First-principles data

LDA predicts that a neutral H interstitial in Hg6SeTe5 (Pm) (24-atom cell) has a theoretical gap between the highest occupied and lowest unoccupied levels of 0.000 eV.
LDA predicts that triclinic ordered Zr0.75Ti0.25N (P-1) has an electronic DOS in a window of about ±0.4 eV centered on the Fermi energy of 0.380 states/eV per atom.
PBEsol gives neutral Al_{i} in rhombohedral Ir2CoAl4 (R-3m) (relative to the pure elements, supercell of 28 atoms) an E_f of -0.31 eV.
rMS-RPBEl predicts that trigonal BaSr2Fe2SnO9 (P-3m1) has a magnetic moment per atom of 0.53 μB/atom.
r2SCAN predicts that vanadium replacing Nb in monoclinic Nb2Ni7 (C2/m) (doped with 25% vanadium) has an electronic DOS in a window of about ±0.4 eV centered on the Fermi energy of 0.908 states/eV per atom.
HSE06 gives Lu_{Ba} in tetragonal BaTiO3 (site fraction 1/8) (remark: doubtful: it includes the strain energy of another functional's geometry) a ΔE_sub of 0.37 eV.
r2SCAN predicts that neutral Tl_{Bi} in monoclinic ScTl2BiSe4 (P2/m) (relative to the pure elements, supercell of 32 atoms) has an E_f of 0.82 eV.
PBEsol predicts that the (11-20) face of trigonal RbGaSbH (P3m1) (6.5 Å thick film) has an electron affinity of 2.79 eV.
r2SCAN gives neutral V_{Y} (next to 3 As, 1 P and 2 Se) in rhombohedral Y8As4PSe3 (R-3m) (calculated in a cell of 32 atoms) an average outward relaxation of the first-neighbor shell around the defect of 0.016 Å and a maximum atomic displacement in the host lattice of 0.095 Å.
PBEsol gives a (10-10)-oriented slab of MoVC2 (~10 Å thick, outermost C replaced by Si) a ⟨d_NN⟩ of 2.108 Å, an out-of-plane distance between the outermost atoms of 10.32 Å and a nearest-neighbour distance from a substitution site to the rest of the slab of 2.515 Å.
HSE06 gives Cr_{Mn} in pyrochlore Sc2Mn2O7 (site fraction 1/8) a theoretical maximum bandgap in the neighbourhood of the Fermi energy of 2.511 eV, a theoretical gap between the highest occupied and lowest unoccupied levels of 2.511 eV, a cell spin magnetic moment of 23 μ_B and a maximum site-projected spin moment of 2.773 μ_B.
LDA predicts that Pu2Zn3Pd (R-3m) (remark: not the ground state) has a magnetic moment per atom of 1.81 μB/atom.
mBEEF gives a sheet of SnB2O3F2 (P31m) (3 layers) (remark: doubtful) a work function φ of 10.81 eV.
PBEsol gives the (110) face of monoclinic CuBi3O6 (P2/m) (12.6 Å thick film) a specific surface energy of 0.41 J m-2.
HSE06 predicts that the (110) face of tetragonal Zr5Zn4Ga (P4/mmm) (8.7 Å thick film) has an electronic DOS in a window of about ±0.2 eV centered on the Fermi energy of 0.630 states/eV per atom.
r2SCAN gives W_{Mo} in tetragonal Ti2MoSi2 (P4/mbm) (site fraction 1/6) an electronic DOS in a window of about ±0.4 eV centered on the Fermi energy of 0.448 states/eV per atom.
PBEsol gives Zn_{Au} in rhombohedral BaAu2Sn (R-3m) (site fraction 1/16) an electronic DOS in a window of about ±0.4 eV centered on the Fermi energy of 0.447 states/eV per atom.
r2SCAN gives Hf substituting for Al in B2 NiAl (Pm-3m) (3.12% Hf) a lattice parameter a of 2.875 Å, a mean dopant-site bond length (CN = 8) of 2.551 Å and a change in cell volume per atom of 1.190 %.
WC gives tetragonal NaLi2CrO4 (I-42m) a theoretical E_g of 0.00 eV.
PBEsol predicts that C substituting for B in DyRu3B2 (P6/mmm) (1 in 12) has an electronic DOS in a window of about ±0.4 eV centered on the Fermi energy of 1.315 states/eV per atom, a spin polarization ratio near the Fermi energy of -52.99 %, a cell spin magnetic moment of 30.11 μ_B and a maximum site-projected spin moment of 4.820 μ_B.
r2SCAN predicts that Te_{Sn} in stannite Cu2HgSnS4 (site fraction 1/5) has a lattice parameter a of 5.573 Å, a lattice parameter c of 11.07 Å, a mean dopant-site bond length (CN = 4) of 2.618 Å and a change in cell volume per atom of 0.767 %.
r2SCAN gives a neutral F vacancy (site 2 of 2) in Ba2AgCuTe2F2 (P-4m2) (32-atom cell) a cell spin magnetic moment of 1 μ_B and a maximum site-projected spin moment of 0.037 μ_B.
r2SCAN predicts that neutral V_{La} (next to 1 Ni and 6 Pt) in orthorhombic La4Pt3Ni (Pmm2) (calculated in a cell of 32 atoms) has an average outward relaxation of the first-neighbor shell around the defect of 0.133 Å and a maximum atomic displacement in the host lattice of 0.419 Å.
PBEsol predicts that monoclinic Ge4N4SO (Cm) has a hole effective mass m_h* harmonically averaged over directions of 2.147 m_0 and a formation energy referenced to the Cmc21 phases of Ge2N2O and Ge2N2S of 5.804 meV atom⁻¹.
r2SCAN gives a neutral K vacancy in KGdTe2 (R-3m) (28-atom cell) a theoretical maximum bandgap in the neighbourhood of the Fermi energy of 1.354 eV and a theoretical gap between the highest occupied and lowest unoccupied levels of 0.000 eV.
r2SCAN gives monoclinic Y4N2STe2 (C2/m) an average distance between Te and its 6 nearest neighbours of 3.237 Å.
r²SCAN+rVV10 predicts that the (10-10) face of trigonal Sr2Ni3 (P-3m1) (3.5 Å thick film) has a work function φ of 3.14 eV.
optPBE-vdW predicts that the (010) face of orthorhombic LaIrAl (Pnma) (6.4 Å thick film) has a work function φ of 3.42 eV.
PBEsol gives WIrO4 (Cmmm) an atomic volume of 10.9 Å³ per atom.
sX-LDA gives the (111) face of cubic Rb2PdF6 (Fm-3m) (9.9 Å thick film) an electron affinity of 4.55 eV.
r2SCAN gives the (110) face of tetragonal SrAuAs (I4_1md) (6.2 Å thick film) a ⟨d_NN⟩ of 2.695 Å, a film thickness t from the outermost nuclear positions of 4.972 Å and a minimum distance between any two atoms of 2.451 Å.
LDA gives neutral Cu_{i} in trigonal TlGeSbBr6 (P312) (calculated in a cell of 27 atoms) (remark: doubtful) a cell spin magnetic moment of 0.099 μ_B and a maximum site-projected spin moment of 0.016 μ_B.